Calculated properties

* Al(N(CH3)2)3 adsorbed on Al-terminated θ-CuAl2(001) precovered with 2.2 acac per nm², 1.83 nm² cell, acac: acetylacetonate: rev-vdW-DF2 (remark: the surface itself rearranges; the layer rearranges into a higher form than its reference, and a lower one may exist; the layer has a lower arrangement that the search missed) work function change on adsorption -0.50 eV, highest harmonic wavenumber of the adsorbate 3067 cm-1
* Al(CH₃)Cl* on Al₃Ta(110) (Al-terminated) with 9.3 C per nm² pre-adsorbed, periodic surface cell of 1.4 square nanometres: rev-vdW-DF2 (remark: the surface itself rearranges; the layer rearranges into a higher form than its reference, and a lower one may exist; an adsorbed state may be short-lived; the layer has a lower arrangement that the search missed; the search may have missed a lower arrangement of the layer; may include a further rebuilding of the surface) work function change on adsorption 0.21 eV, highest harmonic wavenumber of the adsorbate 3018 cm-1
* Ti(N(CH3)2)2Cl2 adsorbed on Al-terminated Al3Ti(110) precovered with 5.0 C2H5 per nm², periodic surface cell of 1.4 square nanometres: rev-vdW-DF2 work function change on adsorption 0.39 eV, highest harmonic wavenumber of the adsorbate 3026 cm-1
* H2 adsorbed on Al/Sc-terminated Al3Sc(111) precovered with 16.4 Al per nm², 1.16 nm² cell: rev-vdW-DF2 work function change on adsorption -0.01 eV, highest harmonic wavenumber of the adsorbate 4260 cm-1
* Mo(PhEt)2 adsorbed on Mo(110) precovered with 4.6 NH per nm², 1.75 nm² cell, PhEt: ethylbenzene: rev-vdW-DF2 work function change on adsorption -0.41 eV